First-principles data

formula; symmetry; method; volumetric mass density [g/cm³]; mean nearest-neighbour (NN) spacing [Å]; unit cell dimension a [Å]; unit cell dimension b [Å]; lattice constant c [Å]; lattice parameter β (conventional cell) [°]
CsKAl2Te4; C2; r2SCAN; 3.817; 2.934; 8.384; 12.93; 6.548; 115.6